Calculated properties

crystal & symmetry & functional & result \\
\hline
NdSb & Fm-3m & r²SCAN+rVV10 & states at the Fermi level 0.11 per eV per atom \\
LiCrZrS$_{4}$ & Imma & r2SCAN meta-GGA & quadrupole coupling size (Cr) 4.51 MHz; highest NQR line (Cr) 2.46 MHz; field gradient Vzz (Zr) -2.83 ×10²¹ V/m²; field gradient's asymmetry (Zr) 0.52; quadrupole coupling size (Zr) 12.0 MHz; highest NQR line (Zr) 3.44 MHz \\
TiCoRuZn & F-43m & r2SCAN meta-GGA & wavelength (dip in reflectance) 490 nm; reflectance (dip in reflectance) 50 % \\
MgCoB & P4/nmm & r2SCAN meta-GGA & resistivity times mean free path along worst axis 27.1 ×10⁻¹⁶ Ω m² \\
YRh6Ge3Si & P-6m2 & r2SCAN meta-GGA & elastic constant (C11) 318 GPa; elastic constant (C12) 136 GPa; elastic constant (C13) 160 GPa; elastic constant (C33) 287 GPa; elastic constant (C44) 104 GPa \\
C$_{12}$H$_{20}$Cl$_{2}$ORuS & P-1 & r²SCAN + spin-orbit coupling & valence spin splitting 0.00 meV; valence spin splitting coefficient α 0.00 eV Å; conduction spin splitting 0.00 meV; conduction spin splitting coefficient α 0.00 eV Å \\
C3H3F3LiNO3S & P21/c & r²SCAN+rVV10 & shear modulus 7.1 GPa; Young's modulus 18.1 GPa; Poisson ratio 0.27; density 1.87 g/cm³; hydrostatic bulk modulus 12.6 GPa; universal anisotropy index 0.57 \\
indium vanadate & C2/m & r2SCAN meta-GGA & distance to the next valence band 0.05 eV \\